| Formula | Space group | Case | Functional | Remark | Ideal biaxial tensile strength σ$_{id}$ (first peak in true stress) [GPa] | Engineering strain at the ideal biaxial strength [%] |
|---|---|---|---|---|---|---|
| rhombohedral TaLiO$_{3}$ | R3c | isostructural with LiNbO$_{3}$, stretched biaxially to equal strains in the (0001) plane, thickness free to change | PBEsol | not checked against measurements; the functionals may not fail in the same way; in r2SCAN an instability sets in before the peak | 11.6 | 10 |